| crystal | case | theory | remark | mean optical dielectric constant |
|---|---|---|---|---|
| carbon-doped polar orthorhombic HfO2 (space group Pca2_1), C on 1.56% of anion sites, compensating V_O on 1.56% of O sites | stress-free, Hf32CO62 cell | r2SCAN+rVV10 | not checked against measurements | 4.86 |
| ZrO2 (polar orthorhombic, Pca2_1) co-doped with Y on 3.12% and Gd on 3.12% of cation sites, with charge-compensating vacancies on 1.56% of the O sublattice | stress-free, one quasi-random Zr30YGdO63 cell | r2SCAN+rVV10 | not checked against measurements | 4.98 |